Q: What does LDA give for the (100) surface of CsCl2 (space group I4/mmm) (9.4 Å film) (remark: doubtful: it includes the strain energy of another functional's geometry)?
A: The surface energy γ is 0.26 J/m^2.

Task: estimate the r²SCAN result for Cr2Nb2V3 (space group C2/m, no. 12).
Answer: mean nearest-neighbour (NN) distance of vanadium for a coordination number of 2 2.533 Å